First-principles data

Calculations on K2Sn2O3 (C2/m) with r²SCAN+rVV10 yield a formation energy of -1.6 eV/atom.
Calculations on the (110) facet of Zn4PSe2I (I-42m) with r2SCAN meta-GGA yield a surface energy of 0.4 J/m2.
With r2SCAN meta-GGA, we obtain for AcNi2As2 (I4/mmm) a volume of 19 Å³/atom.
Calculations on Li4Mn2V3Sb3O16 (Cm) with r²SCAN+U yield a magnetic moment of 0.0 μB/atom.
Calculations on LiMgZnBeScSe5 (Pm) with r2SCAN meta-GGA yield a shear modulus of 30 GPa and a Young's modulus of 76 GPa.
Calculations on Zr24IrO47 (P1) with r2SCAN meta-GGA yield a volume of 12 Å³/atom.
Calculations on CsY10O10 (P4/nmm) with r²SCAN+rVV10 yield a density of 3.97 g/cm³, an energy above competing phases of 77 meV/atom, a cohesive energy of 6.50 eV/atom and a states at Fermi level of 0.33 per eV per atom.
Calculations on W4ReSi10 (I4/m) with MS2 yield a formation energy of -0.2 eV/atom.